Calculated properties

When orthorhombic ordered Hf₀.₁₂₅Zr₀.₈₇₅ (Immm) is calculated with r²SCAN, the average Bader charge of Hf is 0.20 e and the average Bader charge of Zr is -0.03 e.
When Y8Ge3Se3S (R-3m) is calculated with r2SCAN+rVV10, the σ_abs/V for a small spherical nanoparticle in water at λ = 400–700 nm is 18 μm²/μm³ and the σ_abs/V for a small spherical nanoparticle in water at λ = 700–1350 nm is 8.7 μm²/μm³.
We ran r2SCAN+rVV10 on triclinic C₁₅H₂₃NO₅ (P1) and found that its ΔE_hull is 168 meV/atom, its cohesive energy is 4.59 eV per atom and its D_calc is 1.37 g/cm3.
When orthorhombic Y₂AgSn₃ (Fmmm) is calculated with r²SCAN, the CIE L* is 82, the redness (a*) is 1, the CIELAB b* (+ yellow, − blue) is 4 and the chroma in the CIE L*a*b* colour space is 4.
We ran r²SCAN on tetragonal SrNi₄B₄ (P4₂/n) and found that its average volume per atom is 11 Å^3/atom.
When orthorhombic ZnScAlO₄ (Imma) is calculated with r²SCAN, the calculated band gap is 4.0 eV.
When monoclinic Pd₂Pt₃Cu₂ (C2/m) is calculated with r²SCAN, the average interband ε₂ between 800 and 2500 nm is 74.
When FrAu3S2 (P-3m1) is calculated with r2SCAN shifted to the HSE06 gap with spin–orbit coupling, the refractive index n (λ → ∞) is 2.44, the electronic dielectric constant is 5.97, the real part of the complex refractive index at 589 nm is 2.65, the birefringence in the long-wavelength limit is 0.244, the double refraction for 589 nm light is 0.357 and the direct absorption onset at α = 1 μm⁻¹ is 2.60 eV.
We ran r2SCAN+rVV10 on tetragonal LiLaSb₂ (P4/nmm) and found that its wavelength of the reflectance dip is 700 nm and its dip reflectivity R_dip is 34 %.
We ran r²SCAN on hexagonal SrCu₂Au₃ (P6/mmm) and found that its average Bader charge of Sr is 1.47 e, its average Bader charge of Cu is 0.13 e and its average Bader charge of Au is -0.58 e.
We ran r²SCAN on ScZrTi (Cmcm) and found that its n(Sc 3d) per atom summed over filled states is 1.9, its scandium 3d band centre (filled states only, Fermi level at zero) is -0.92 eV, its n(Zr 4d) per atom summed over filled states is 3.2, its zirconium 4d band centre (filled states only, Fermi level at zero) is -1.25 eV, its n(Ti 3d) per atom summed over filled states is 2.9 and its titanium 3d band centre (filled states only, Fermi level at zero) is -1.10 eV.
When tetragonal FeCoIr (I4mm) is calculated with r²SCAN, the wavelength of the reflectance dip is 460 nm and the dip reflectivity R_dip is 48 %.
We ran r²SCAN on orthorhombic copper diphosphide (Pna2₁) and found that its wavelength of the reflectance dip is 490 nm and its dip reflectivity R_dip is 23 %.
When Sr2AgGaF8 (C2/m) is calculated with r²SCAN, the n(F 2p) per atom summed over filled states is 5.7 and the F 2p-band center vs. VBM (occupied states) is -3.76 eV.
We ran r2SCAN with spin–orbit coupling on rhombohedral Ag₃AsSe₃ (R3c) and found that its valence-band spin splitting Δ_v is 0.00 meV, its valence-band linear Rashba/Dresselhaus spin-splitting coefficient is 0.12 eV Å and its SOC-induced conduction-band spin splitting is 0.00 meV.
When hexagonal LaMg₃Ag₂ (P6/mmm) is calculated with r²SCAN, the plasma energy ħω_p is 4.65 eV, the Fermi velocity v_F (rms) is 5.37 ×10⁵ m/s, the ρλ is 13.1 ×10⁻¹⁶ Ω m², the ħω_p,min is 3.94 eV, the maximum Drude plasma frequency is 5.81 eV and the ρλ product along the best axis is 9.05 ×10⁻¹⁶ Ω m².
When monoclinic Tl₂UPuSe₄ (P2/m) is calculated with r2SCAN+rVV10, the effective mass m_n* for electrons 3° away from the a axis is 2.3 m0, the m_e*[010] is 6.8 m0 and the m_e* at 3° from the ab-plane normal is 38 m0.
When SbO2F (Cc) is calculated with r²SCAN, the elastic constant C46 is -43.5 GPa.
We ran r²SCAN on tetragonal Rh₄AgZn₅ (P4/mmm) and found that its density of electronic states at ε_F is 0.34 per eV per atom.
When orthorhombic Fe₂Rh₃Pd₂ (Cmmm) is calculated with r²SCAN, the average volume per atom is 14 Å^3/atom.
We ran r2SCAN+rVV10 on Ba2Ag2SeS2 (C2/m) and found that its average electron effective mass is 0.36 m0.
When rhombohedral K₃Tb₃PaS₈ (R3̄m) is calculated with r2SCAN+rVV10 (remark: 4f levels left out), the ΔE_hull is 21 meV/atom, the D_calc is 4.34 g/cm3, the total magnetization excluding 4f moments is 1 μB per formula unit and the ΔH_f (incl. SOC) is -2.116 eV per atom.
We ran r²SCAN on orthorhombic nickel bismuthide (Cmcm) and found that its σ_abs/V for a small spherical nanoparticle in water at λ = 400–700 nm is 13 μm²/μm³ and its σ_abs/V for a small spherical nanoparticle in water at λ = 700–1350 nm is 3.4 μm²/μm³.
When MnFeRh14 (P4/mmm) is calculated with r²SCAN, the density of electronic states at ε_F is 1.13 per eV per atom.
We ran HSE06 on orthorhombic bismuth pyrotitanate (Ima2) and found that its calculated E_g^dir is 3.97 eV, its calculated band-gap energy (incl. SOC) is 3.42 eV and its calculated spin-orbit-corrected direct band-gap energy is 3.78 eV. Experimentally, Bi2Ti2O7 (Fd-3m) has a band gap of 3.0 eV. Experimentally, Bi2Ti2O7 (pyrochlore, Fd-3m) has a band gap of 2.8 eV (approximate).
When orthorhombic ordered CsI₀.₇₅Br₀.₂₅ (Cmmm) is calculated with r2SCAN+rVV10, the average volume per atom is 54 Å^3/atom.
We ran r2SCAN+U on Mn2(SO4)3 (C2/c) and found that its ΔH_f is -1.6 eV per atom. When Mn2(SO4)3 (phase not stated) is measured, the formation enthalpy is -666.9 kcal/mol (298 K).
We ran r²SCAN on orthorhombic Pd₃Au₂Ga₈ (Cmmm) and found that its Re(ε) at 633 nm is -9.2 and its ε_2 at 633 nm is 22.
When Rb2SnTeS5 (Cmc21) is calculated with r2SCAN+rVV10, the calculated spin-orbit-corrected direct band-gap energy is 1.24 eV.
When monoclinic K₆H₂ICl₃ (C2/m) is calculated with r2SCAN+rVV10 shifted to the HSE06 gap, the direct absorption onset at α = 1 μm⁻¹ is 5.04 eV, the calculated onset–gap separation (E_onset − E_gap) is 0.35 eV, the direct absorption onset at α = 10 μm⁻¹ is 5.13 eV, the direct-transition absorption coefficient α(589 nm) is 0.00 per μm and the ideal solar cell efficiency η (thickness L = 0.5 μm, direct absorption) is 0.0 %.
When orthorhombic K₂Cu(CO₃)₂ (Fdd2) is calculated with r2SCAN+U, the n(O 2p) per atom summed over filled states is 4.8 and the O 2p-band center vs. VBM (occupied states) is -3.22 eV.
When Sc6InP2Se3 (C2/m) is calculated with r²SCAN, the n(P 3p) per atom summed over filled states is 4.1, the phosphorus 3p band centre (filled states only, Fermi level at zero) is -3.47 eV, the n(Se 4p) per atom summed over filled states is 4.8 and the selenium 4p band centre (filled states only, Fermi level at zero) is -4.64 eV.